First-principles data

HSE06 on r2SCAN geometries gives an O atom (bonded to 3 In; 3.42 Å from the defect) at an O vacancy holding one H (charge +1; as H on metal; the missing O was bonded to 3 In and 1 Ga; nearest metals Ga at 1.9 Å, In at 2.3 Å, In at 2.5 Å, In at 2.8 Å and In at 3.5 Å) in amorphous In-Ga-Zn-O (In:Ga:Zn = 10:1:1) (remark: such values missed their lab check; a learned potential made the glass) a ¹⁷O quadrupolar coupling constant C_Q of 5.50 MHz.

r²SCAN predicts that an O atom (bonded to 3 In and 1 Ga; 3.02 Å from the defect) at interstitial H (charge -1; as a hydroxyl; nearest metals In at 2.4 Å, In at 2.5 Å, In at 2.5 Å, In at 2.9 Å and Ga at 3.2 Å) in amorphous oxide of In and Ga in the atomic ratio 2:1 (remark: not checked against measurements; a learned potential made the glass; it may ionize in a larger cell; metals trap two of the electrons, and in HSE06 such forms are almost never as stable as charge +1; includes a lasting rearrangement of the glass; without the cell's charged background, about 0.2 eV higher per unit of positive charge; with the core hole its sign may differ) has an O 1s binding energy shift in the initial-state approximation, relative to the O mean in the pristine film of 0.35 eV and a defect-induced initial-state shift in the O 1s binding energy of the same atom of -0.07 eV.

r2SCAN + Landauer transport gives the Ta-containing symmetric tilt CSL boundary Σ13 (320)[001] in fcc-Cu (on Cu sites, solute coverage 4.34 atoms/nm²) (remark: this method missed its lab check on pure metals' clean boundaries; may not be converged) an impurity-induced excess boundary resistance (resistance × area) of 0.747 fΩ m², a resistance-area product of 0.865 fΩ m², an average reflection probability R of 50.2 % and a Landauer G/A of 0.5807 ×10¹⁵ S/m².

r²SCAN gives the Ga_Hf–C_O center in ordered Hf₀.₅Zr₀.₅O₂ [Pc, monoclinic] (polar o-phase, alternating Hf/Zr (001) layers, q = +3, 3-coordinate O site, defect point group C1) (remark: the structure may be metastable in r2SCAN) an average C–O bond length over 3 bonds to the defect C of 1.423 Å and a total spin moment m_spin of 0 μ_B.

GGA-PBEsol gives ZrO₂:(Mg,Nb) in the polar Pca2₁ phase, on 3.12% and 6.25% of cation sites respectively (0 GPa, one Zr₂₉Nb₂MgO₆₄ quasirandom supercell, spatially uniform +P to −P switching, cross-plane oxygen motion through Pbcm) (remark: the same calculation in r2SCAN+rVV10 missed its lab check; real films switch at far lower fields) an intrinsic coercive field from the maximum slope of the switching path, forward of 13.9 MV/cm and an intrinsic Ec from the steepest slope of the path (backward) of 14.0 MV/cm.

PBE0-D3(BJ)/SMD//B3LYP-D4 predicts that In–O bond cleavage in In(OH)₂(H₂O)-OIn(OH)₂(H₂O) (In₂O₃ cluster model) by HF₂⁻ and NH₄⁺ in aqueous solution (3 additional explicit water molecules, 1 M preassociated etchant, incoming ligand binds to the metal first) (remark: this method missed its lab check; includes the metal's uptake of water; the metal may hold too few waters; forms with a further bridge, which can be much lower, were left out) has a Gibbs free energy of association of the separated reactants into the reactant complex at 25 °C of -65.4 kJ mol⁻¹, a ΔG(INT1) at 25 °C relative to separated reactants (scissile bond intact, incoming non-water ligand coordinated to the metal) of -67.6 kJ mol⁻¹, a Gibbs energy of the In–F bond-forming transition state (TS2) at 25 °C measured from the reactants at infinite separation of -41.4 kJ mol⁻¹, a G(INT2) − G(separated reactants) at 25 °C (bond intact, new non-aqua ligand on the metal) of -70.7 kJ mol⁻¹ and a G(TS3, In-O breaking) − ΣG(isolated reactants) at 25 °C of -45.1 kJ mol⁻¹.

HISS gives missing O atom with 2 H atoms added, near the boundary of amorphous Al₂O₃ on amorphous SiO₂ (at a depth of 2.6 Å in amorphous Al₂O₃ from interface 1) (remark: one site in one model; a nearby site is lower; a lower state of another sort isn't counted; a lower structure may be missing; the passivant doesn't stay bonded at the defect; an unsure charge correction; not checked against measurements) a total detachment energy of 2 H to free atoms, Fermi level at the valence band edge of amorphous Al₂O₃ of 10.58 eV.

r2SCAN with HSE06 band edges predicts that a Bi_Si center in sinoite (disilicon dinitride oxide) (remark: spin-orbit coupling matters here, and is left out; an unsure finite-size correction; the host's gap may be too narrow; this method missed its lab check) has a transition level ε(-1/-3) measured from the VBM of 5.65 eV, a transition level ε(-1/-3) measured down from the CBM of 0.96 eV, a transition level ε(-3/-4) measured from the VBM of 5.96 eV and a transition level ε(-3/-4) measured down from the CBM of 0.66 eV.